Calculated properties

Within DFT (r2SCAN), cubic CaPd3V4O12(211) surface [Im-3, cubic] (outermost layer O, subsurface CaV (out of CaPdV2), O, O and O and, on the other side, outermost layer O, subsurface PdV (out of CaPdV2) and O) is found to have a surface energy averaged over both terminations of 0.84 J/m² and a mean tensile surface stress averaged over in-plane directions of -0.8 N/m. Within r2SCAN+rVV10 with HSE06 band edges, a Ni-on-Ga substitution (Ni_{Ga}) in monoclinic InGa2Sb3 [Cc, monoclinic] (4a position with (x, y, z) = (0.0, 0.42, -0.0)) is found to have an E(1−/0) - E_VBM of 0.11 eV and an E_CBM - E(1−/0) of 0.53 eV. Within DFT (r2SCAN), orthorhombic Ag3PSe4(010) surface [Pmn21, orthorhombic] (outermost layer 2 Se, subsurface 2 Ag, from the bulk band edges) is found to have an E_vac − E_CBM of 4.5 eV. Within DFT (r2SCAN), Heusler Fe2VSn(111) surface (outermost layer a half layer of Sn, subsurface Fe) is found to have an isotropic surface stress f (tensile positive) of 2.2 N/m.